Computed values

C15 Co2La (Fd-3m) / DFT-r2SCAN (remark: without LO-TO splitting) / maximum zone-center phonon frequency (no LO-TO splitting): 211 1/cm
fluorite-type Sn2Pt, +1.2% (110) biaxial strain / DFT-HSE06 (remark: without LO-TO splitting) / maximum zone-center phonon frequency (no LO-TO splitting): 146 1/cm
Ag4Ni4Ge (I4/mmm) / DFT-r2SCAN (remark: without LO-TO splitting) / maximum zone-center phonon frequency (no LO-TO splitting): 222 1/cm
CsNa2Bi (Pmmn), -1.5% uniaxial strain along [010] / DFT-r2SCAN (remark: without LO-TO splitting) / maximum zone-center phonon frequency (no LO-TO splitting): 184 1/cm
AuNi4Sc (F-43m) / DFT-HSE06 (remark: without LO-TO splitting) / maximum zone-center phonon frequency (no LO-TO splitting): 357 1/cm
SnCoCa (P4/nmm) / DFT-HSE06 (remark: without LO-TO splitting) / maximum zone-center phonon frequency (no LO-TO splitting): 200 1/cm
K2Li2TiS4 (C222) / SevenNet-0 (machine-learned potential) (remark: without LO-TO splitting) / maximum zone-center phonon frequency (no LO-TO splitting): 465 1/cm
Ga3AlP2As2 (P3m1), +1.6% uniaxial strain along [1-100] / DFT-PBEsol (remark: without LO-TO splitting) / maximum zone-center phonon frequency (no LO-TO splitting): 414 1/cm
Mo4Ta (I4/m) / HSEsol (remark: without LO-TO splitting) / maximum zone-center phonon frequency (no LO-TO splitting): 278 1/cm
Ti2ZnN (P63/mmc), +2.4% uniaxial strain along [1-100], other dimensions held / DFT-r2SCAN (remark: without LO-TO splitting) / maximum zone-center phonon frequency (no LO-TO splitting): 607 1/cm
AuPd2RhMg4 (R-3m), -2% [0001] uniaxial strain / PET-MAD-S 1.6 (machine-learned potential) (remark: without LO-TO splitting) / maximum zone-center phonon frequency (no LO-TO splitting): 314 1/cm
calcium titanium oxide (R-3) / DFT-r2SCAN (remark: without LO-TO splitting) / maximum zone-center phonon frequency (no LO-TO splitting): 705 1/cm